Simulation summary

Q: What does ωB97X-D3(BJ) give for gaseous SF5Br (name: bromopentafluorosulfur)?
A: The central atom–ligand distance d(S–F) is 1.583 angstrom, the distance between the sulfur and bromine atoms is 2.224 angstrom, the smallest Br–S–F bond angle is 91 °, the largest bromine–sulfur–fluorine bond angle is 180 °, the smallest F–S–F valence angle is 89 ° and the largest ∠F–S–F is 179 °.

Task: estimate the PBE0-D3(BJ) result for gaseous SF6.
Answer: S-F bond distance, center to ligand 1.566 angstrom, IAO atomic charge at the S centre 2.75 e and net Bader charge on the S center 4.13 e